With r2SCAN+rVV10, we obtain for orthorhombic BaGdAgSe3 (Cmcm, no. 63) a maximum integrated spin magnetization within an atomic sphere of 6.99 μ_B and a ΔE (lowest non-altermagnetic order minus lowest altermagnetic order) of -0.6 meV per magnetic atom.

With r2SCAN, we obtain for trigonal KCdZn2(BO3)2F (P-31c, no. 163) a theoretical E_g of 3.39 eV.

With r2SCAN+rVV10, we obtain for triclinic NbSe2Cl2 (P-1, no. 2) a 45 component of the elastic stiffness tensor in Voigt notation of 2.2 GPa, a 46 component of the elastic stiffness tensor in Voigt notation of 2.3 GPa and a 56 component of the elastic stiffness tensor in Voigt notation of 0.8 GPa.

With r2SCAN, we obtain for hexagonal Mn2AsP (P-6m2, no. 187) a bulk resistivity times mean free path along the axis where the product is largest of 22.3 ×10⁻¹⁶ Ω m².